| Formula | Space group | Functional | Remark | Result |
|---|---|---|---|---|
| SrCa$_2$NAs | P4/mmm, No. 123 | DFT-LDA | doubtful: the gap is so narrow that the bands may be inverted | hole mass (harmonic mean over directions) 0.108 m_e |
| KInS$_3$ | Cmc2$_1$, No. 36 | DFT (PBEsol) | - | hole mass (harmonic mean over directions) 0.407 m_e |
| ZrSnPtS$_6$ | Cm, No. 8 | DFT-LDA | - | hole mass (harmonic mean over directions) 0.834 m_e |
| LiBC$_4$As$_4$ | P$\bar{4}$3m, No. 215 | DFT-LDA | - | hole mass (harmonic mean over directions) 2.314 m_e |
| ordered LiGa$_{0.5}$Al$_{0.5}$O$_2$ | I$\bar{4}$, No. 82 | TM | doubtful | hole mass (harmonic mean over directions) 3.194 m_e |
| Sr$_2$CaMgO$_4$ | Cmmm, No. 65 | HLE16 | doubtful | hole mass (harmonic mean over directions) 1.090 m_e |
| Pb$_2$AlNbO$_6$ | Pmm2, No. 25 | DFT (r2SCAN) | - | hole mass (harmonic mean over directions) 0.524 m_e |
| SrPdF$_6$ | R$\bar{3}$, No. 148 | DFT (r2SCAN) | doubtful | hole mass (harmonic mean over directions) 3.648 m_e |
| Na$_2$In$_3$Br$_2$Cl$_3$ | Cm, No. 8 | BLYP | doubtful | hole mass (harmonic mean over directions) 1.953 m_e |
| ordered Hf$_{0.5}$Zr$_{0.5}$SnS$_4$ | Cm, No. 8 | rVV10 | - | hole mass (harmonic mean over directions) 0.820 m_e; shear modulus (Hill average) 20.61 GPa; Young's modulus (Hill average) 52.19 GPa; highest zone-centre vibration of the computed cell 333.6 cm⁻¹; energy of mixing from ZrSnS4 and HfSnS4 in the P3m1 structure 0.169 meV/atom; Poisson's ratio (Hill average) 0.266 |
| K$_2$CdSnS$_4$ | I$\bar{4}$2m, No. 121 | DFT (PBEsol) | - | hole mass (harmonic mean over directions) 1.080 m_e; shear modulus (Hill average) 14.17 GPa; Young's modulus (Hill average) 35.88 GPa; elastic constant C11 46.57 GPa; elastic constant C12 11.33 GPa |
| BaCdO$_2$ | P3$_1$21, No. 152 | DFT-LDA | doubtful | hole mass (harmonic mean over directions) 4.080 m_e |